Computed values

crystal & system & theory & remark & result \\
\hline
SiOCH model surface of methylated a-SiO2 (2.8 Si-CH3/nm², 1.4 OH/nm²) & reaction O-[C3H9Si]* + Ru(acac)3 → O-Ru(acac)2* + [C3H9Si]acac (Ru(acac)3 = tris(acetylacetonato)ruthenium) at a full inhibitor layer of (dimethylamino)trimethylsilane (bound by SiMe3(NMe2) + H* → SiC3H9* + C2H7N; 0.7 per nm²), cell footprint 1.45 nm² & rev-vdW-DF2//r2SCAN+rVV10 & not checked against measurements; a higher saddle may lie on the way; crowded by its periodic images; from a constrained structure, not a true saddle; one patch of a glass that a learned potential made; the slab may have a lower form & surface reaction barrier starting from the adsorbed state 2.91 eV \\
beta-Si3N4 (0001) with 6.0 OH and 6.0 NH groups per nm² & reaction Mo(cht)(CO)3 → Mo(cht)(CO)2* + CO (Mo(cht)(CO)3 = tricarbonyl(cycloheptatriene)molybdenum), cell footprint 1.50 nm² & HSE06-D3(BJ)//r2SCAN+rVV10 & r2SCAN+rVV10 missed its lab check on barriers; a higher saddle may lie on the way; the slab has a lower form & surface reaction barrier starting from the adsorbed state 1.55 eV; transition-state energy relative to the separated reactants 0.72 eV \\
Ru(0001) (clean surface) & reaction Si(nPr)(OMe)3 → Si(nPr)(OMe)2* + OMe* (Si(nPr)(OMe)3 = trimethoxy(propyl)silane), cell footprint 1.01 nm² & rev-vdW-DF2//r2SCAN+rVV10 & r2SCAN+rVV10 missed its lab check on barriers & surface reaction barrier starting from the adsorbed state 0.09 eV; transition-state energy relative to the separated reactants -1.35 eV \\
H-terminated Si(001)-(2×1) apart from the reaction site, with one C atom in the nearest equivalent top-layer site not bonded to the reaction site & reaction SiH2Cl2(g) → SiH2Cl* + Cl* (dissociative adsorption) at the two atoms of one dimer (bare Si and bare Si), cell cross-section 2.36 nm² parallel to the surface & RPBE//r2SCAN+rVV10 & r2SCAN+rVV10 missed its lab check on barriers & barrier height referenced to the adsorbed state -0.04 eV; transition-state energy relative to the separated reactants 0.18 eV; reverse barrier height Eb,rev 1.89 eV; overall kinetic barrier (largest cumulative energy climb between any state and a later one) 0.23 eV \\
bare rutile SnO2(110) & ligand transfer O* + Hhfac → O-H* + hfac*, which hands hfac to a top Sn atom (originally bonded to 5 O), 1.29 nm² cell & ωB97M-V//r2SCAN+rVV10 & not checked against measurements; a lower path may exist; sensitive to the slab's thickness & E(TS) − E(adsorbed state) 0.10 eV; transition-state energy relative to the separated reactants -1.72 eV; transition-state energy relative to the final state, ETS − EFS 1.69 eV; overall barrier height, max(Ej − Ei) for state j after state i 0.10 eV \\
clean copper (111) surface & reaction SiMe3* → SiMe2* + Me* (further dissociation; following SiMe3(NMe2) → SiMe3* + NMe2*; the grafted Si is bonded to three Cu of the surface), cell cross-section 0.88 nm² parallel to the surface & r2SCAN+rVV10 & not checked against measurements & E_act 1.09 eV; reverse barrier height Eb,rev 0.36 eV \\
W(110) (clean surface) & reaction C4H10O3P* + H2 → BuPO3H2 + H* at a full inhibitor layer of butylphosphonic acid (bound by BuPO3H2 → PC4H10O3* + ½ H2; 5.4 per nm²), cell footprint 1.48 nm² & RPBE//r2SCAN+rVV10 & r2SCAN+rVV10 missed its lab check on layers' densities and losses & surface reaction barrier starting from the adsorbed state 1.14 eV; transition-state energy relative to the separated reactants 1.55 eV; reaction energy with the products still adsorbed, referenced to the separated reactants 0.98 eV; reaction energy from the separated reactants to the separated products -0.86 eV; E(separated products) − E(separated reactants), with the surface annealed -1.04 eV; gaseous product desorption energy -1.84 eV \\
Si(111) with a full layer of H, one on each top Si atom & etch step (*Si)SiCl3 + Cl(g) → *Si• + SiCl4(g) (Cl• breaking the last Si-Si back bond), simulation cell with a 1.15 nm² cross-section parallel to the surface & RPBE//r2SCAN+rVV10 & r2SCAN+rVV10 missed its lab check on barriers; a barrierless path may exist; a lower path may exist; semilocal DFT tends to lower or remove radicals' barriers; the saddle covers only part of the step; the saddle may be that of another motion & E(TS) − E(adsorbed state) -0.03 eV; backward barrier from the adsorbed product state 1.62 eV; overall barrier including desorption (largest rise from any state to a later one) 0.00 eV \\
Si0.5Ge0.5(100)-(2×1) surface, each dimer atom capped by one Cl & etch step (*Si)2GeCl2 + HCl(g) → (*Si)GeCl3 + *SiH (HCl breaking the Ge-Si back bond; once the site has reacted with 1 Cl2), bonded neighbors of one Ge in the initial state: Cl (2.14 Å), Cl (2.24 Å), Si (2.37 Å), Si (2.46 Å), lateral cell area 1.22 nm² & RPBE//r2SCAN+rVV10 & r2SCAN+rVV10 missed its lab check on barriers; includes the strain of a crowded layer; one random arrangement of the alloy & E(TS) − E(adsorbed state) 1.51 eV; transition-state energy relative to the separated reactants 1.58 eV; transition-state energy relative to the final state, ETS − EFS 1.70 eV; overall barrier height, max(Ej − Ei) for state j after state i 1.58 eV \\
θ-TaN(0001), with a full layer of NH in the places of the next N & reaction N-H* + HfCl4 → N-HfCl3* + HCl, cell footprint 0.89 nm² & optB88-vdW//r2SCAN+rVV10 & r2SCAN+rVV10 missed its lab check on barriers; its electronic state is in doubt & surface reaction barrier starting from the adsorbed state 0.47 eV; transition-state energy relative to the separated reactants -0.80 eV \\
clean rutile TiO2(110) surface & etch step Br2(g) → Br (on 1 O) + Br (on 1 Ti) (Br2 breaking its Br-Br bond), simulation cell with a 1.15 nm² cross-section parallel to the surface & ωB97M-V//r2SCAN+rVV10 & not checked against measurements; sensitive to the slab's thickness & E(TS) − E(adsorbed state) 1.10 eV; transition-state energy relative to the separated reactants 0.39 eV; transition-state energy relative to the final state, ETS − EFS 0.77 eV; overall barrier height, max(Ej − Ei) for state j after state i 1.10 eV \\
otherwise clean GaP(001)-2×4 with mixed dimers & reaction C2H5* → H* + C2H4(g) (β-hydride elimination; the group's β H atom goes to a surface P atom that is bonded to its site) at the two atoms of one dimer (Ga-C2H5 and bare P), 2.36 nm² cell & r2SCAN+rVV10 & not checked against measurements & E_act 1.05 eV; backward barrier from the adsorbed products 0.31 eV; overall energy barrier including desorption (largest rise from any state to a later one) 1.08 eV \\
NH2/OH/NH-terminated amorphous Si2N2O (1.7, 3.4 and 3.4 groups/nm², respectively) & reaction AsH3 → AsH2* + H* (with the H going to the surface's N or O, opening one of the surface's Si-N bonds), cell footprint 1.18 nm² & HSE06-D3(BJ)//r2SCAN+rVV10 & r2SCAN+rVV10 missed its lab check on barriers; its edge-sharing tetrahedra may be unusually reactive; one patch of a glass that a learned potential made; the slab has a lower form & surface reaction barrier starting from the adsorbed state 1.73 eV; transition-state energy relative to the separated reactants 1.35 eV \\
clean InN(10-10) & reaction Ga (adatom) + In (top layer) → Ga (top layer) + In (adatom) (an adatom's exchange into the top layer), 1.61 nm² cell & HSE06-D3(BJ)//r2SCAN+rVV10 & not checked against measurements; its electronic state is in doubt & E_act 1.12 eV; reverse barrier height Eb,rev 2.19 eV \\
(0001) facet of wurtzite-type ZnO bearing 5.6 bridging hydroxyl (OH) groups per square nanometer & reaction O-H* + SiMe3(NMe2) → O-SiMe3* + HNMe2 (SiMe3(NMe2) = (dimethylamino)trimethylsilane), cell footprint 1.08 nm² & rev-vdW-DF2//r2SCAN+rVV10 & r2SCAN+rVV10 missed its lab check on barriers; a lower path may exist; includes a rearrangement of the surface; the polar slab has an unscreened field & surface reaction barrier starting from the adsorbed state 0.80 eV \\
clean GaN(10-10) surface & reaction GeH4(g) → GeH3* + H* (dissociative adsorption; GeH3 goes to the N atom and H to the Ga atom) at two bonded surface atoms (bare Ga and bare N), cell cross-section 1.32 nm² parallel to the surface & HSE06-D3(BJ)//r2SCAN+rVV10 & r2SCAN+rVV10 missed its lab check on barriers & barrier height referenced to the adsorbed state 0.35 eV; transition-state energy relative to the separated reactants -0.19 eV; reverse barrier height Eb,rev 1.98 eV; overall kinetic barrier (largest cumulative energy climb between any state and a later one) 0.35 eV \\